Simulation summary

Task: estimate the PBEsol (partly with r2SCAN force constants) + T-matrix and Boltzmann transport result for lanthanum incorporated on the zinc sublattice in ZnInGaO4 (space group R3m, #160) (ordered model, q = +1, n_def = 1×10²⁰ cm⁻³, without phonon-carrier scattering) (remark: the same calculation in r2SCAN missed its lab check on dopants that give free carriers; the defect's scattering is probably a little low; the real, disordered material conducts heat much less well).
Answer: c-axis lattice thermal conductivity κL at 300 K 9.88 W/mK

Q: What does DD-PBE0 on HSE06 geometries give for Cl on C's site next to interstitial N in 4H-SiC (space group P63mc) (4H polytype, charge -1, spin 1/2, on the hexagonal site of C, about Cs symmetry, nucleus: C with 4 Si at 1.88 to 1.89 Å, 3.54 Å from the atom with the most spin, mean of 2 alike)?
A: The A_iso(¹³C) is 25.0 MHz, the axial component b of the carbon-13 hyperfine tensor (A∥ = a + 2b) is 0.23 MHz and the integrated spin magnetization in the atom's Voronoi volume is 0.005 electrons.

Task: estimate the PBEsol ΔSCF on r2SCAN+rVV10 geometries result for a C atom (in C11H20O2; bonded to 3 H and C; one of 6 alike) of reacted 2,2,6,6-tetramethyl-3,5-heptanedione (enol) (inserted into a surface Si-N bond) on amorphous Si3N4 slab terminated by NH2 (4.3 nm⁻²) and NH (4.3 nm⁻²) (θ = 0.43 nm⁻²) (remark: not checked against measurements; one small patch, and a learned potential made the glass; the surface is metastable, as it has a lower form; other products may be lower).
Answer: core-level C 1s binding-energy shift (relative to C bonded to 3 H and C in gaseous Hthd, a mean over 6 such atoms) -1.79 eV

Q: What does r2SCAN+rVV10//rev-vdW-DF2 give for the CH3CCCHCCHCH adsorbate on the Co/Si-terminated CoSi2(110) facet (remark: the same calculation in rev-vdW-DF2 missed its lab check)?
A: The formation energy ΔEf with respect to gaseous CH4 and H2 is 7.66 eV.

Q: What does a mean-field microkinetic model on rev-vdW-DF2 (worse than guessing on published processes) give for ZrAl3 by thermal atomic layer deposition, ZrF4, Al(C2H5)3 (AB sequence), on Al-terminated D0_23-ZrAl3(110) (doses: 10 Pa for 2 s then 100 Pa for 10 s, with 5 s purges) (remark: this model missed its lab check; no growth of ZrAl3, with solid C favoured; that may be false, as this functional puts deposition too far uphill; growth may be false, as a reactant would probably just condense)?
A: The net number of Al atoms deposited per unit area per cycle at 200 °C is 0.050 atoms/nm² and the net number of Zr atoms deposited per unit area per cycle at 200 °C is 0.018 atoms/nm².

Q: What does r2SCAN+rVV10 give for monoclinic P21/c Hf0.5Zr0.5O2 with 3.12% cation-site Zn doping and 1.56% of O sites vacant for charge compensation (εxx = εyy = +2% referred to the polar phase's (001) plane, this phase's own lowest-energy orientation, one SQS realization, Zr16Hf15ZnO63) (remark: not checked against measurements)?
A: The relative energy (polar Pca2_1 film = 0) is -69.3 meV per formula unit.

Task: estimate the CCSD(T)//ωB97X-D3(BJ) result for the gas-phase dissociative ionization e⁻ + AcOtBu → (CH3)3COC(O)CH2⁺ (rearranged) + H + 2 e⁻ (parent molecule: tert-butyl acetate).
Answer: thermochemical threshold at 0 K 12.12 eV

Q: What does r2SCAN+rVV10 give for the reaction O(surface) + 2 HCl(g) → 2 Cl(surface) + H2O(g) on restructured clean m-ZrO2(001) after substituting 2 Cl for each of 2.8 O atoms per nm² (cell area 1.07 nm²) (remark: not checked against measurements; a rebuilt layer, which a real surface needn't reach)?
A: The mean energy change of the reaction on going from zero to this coverage is -1.97 eV and the mean differential reaction energy over the coverage step from 0.9 per nm² to this coverage is -1.45 eV.

Task: estimate the optB88-vdW//rev-vdW-DF2 result for the reaction SiH3CH3* → CH3* + SiH3* on Co/Si-terminated CoSi(100) precovered with 3.4 CO per nm² (1.17 nm² cell) (remark: the same calculation in rev-vdW-DF2 missed its lab check on clean surfaces' barriers; the clean surface was searched harder than the layer; the clean surface's value is doubtful).
Answer: transition-state energy relative to that on the clean surface, both referenced to the gas phase 0.01 eV

Task: estimate the r2SCAN+rVV10 result for a surface Si atom (bonded to 2 Si and 4 Ti, and to Si of the adsorbate; 0.1 Å above the adsorbate-free surface's top heavy atom; one of 2 alike) beside intact adsorbed SiH2 on clean C54-TiSi2(001) (θ = 0.64 nm⁻²) (remark: the thin slab distorts; the surface is metastable, as it has a lower form).
Answer: shortest Si-Si bond distance 2.52 Å, length of the longest silicon–silicon bond 2.58 Å, length of the shortest silicon–titanium bond 2.54 Å, largest bond length d(Si–Ti) 2.95 Å and d(Si_surf–Si_ads) 2.29 Å

Q: What does HSE06 on r2SCAN geometries give for 4H-SiC:O (P63mc, [O] = 1.3×10²¹ cm⁻³, 2.78% of C sites) (r2SCAN cell dimensions of the dopant-free crystal, periodic neutral dopants, k site 4-fold coordinated by Si, local point group m, spin-orbit effects excluded) (remark: not checked against measurements; another form is close in energy, and other methods may prefer it)?
A: The calculated mean energy of the in-gap impurity band above the valence band maximum is 1.27 eV, the calculated lower edge of the impurity band (IB) in the bandgap relative to EV is 1.03 eV, the calculated upper limit of the impurity-induced band of gap states above the valence band maximum (VBM) is 1.39 eV, the occupied fraction of the impurity-derived gap states is 100 %, the percentage oxygen character of the dopant-induced band in the gap is 17 % and the contribution of the atoms neighboring O to the in-gap impurity band is 39 %.

Task: estimate the r2SCAN molecular dynamics result for the recoil ejection of SO2 from the surface of monolayer of MoS2, then modified (S replaced by 2 O: 2.9 per nm²) (kick along the outward normal to the group SO2 as a whole with ligands that it shared with its neighbours, which has 1 S-O and 1 O-Mo bonds to the surface and whose S lies 0.87 Å below the highest atom, 1.40 nm² cell at 0 K) (remark: not checked against measurements).
Answer: est. post-escape outward K.E. of SO2 (recoil energy 2.719 eV) 0.27 eV and est. post-escape outward K.E. of SO2 (recoil energy 4.531 eV) 1.89 eV